First-principles data

r²SCAN+D3(BJ) run on HfZrC (Pmn2_1) finished: near-Fermi-level density of states (DOS, window half-width ≈ 0.4 eV) = 0.572 states/eV per atom
GGA-PBE run on barium iron tantalate (P4/mmm), neutral Ba vacancy, 30-site supercell, all Δμ = 0 relative to the elemental phases (remark: not the ground state) finished: defect formation enthalpy ΔHf = 6.4 eV
r²SCAN run on Sr2TiO4 (Immm), neutral O vacancy (site 3 of 3), under -0.75% of biaxial strain in the (100) plane, 35-atom cell, from the pure elements (remark: doubtful) finished: defect formation enthalpy ΔHf = 6.2 eV
r²SCAN run on Al3P2As (Imm2) finished: hole effective mass (harmonic mean over directions) = 0.329 m0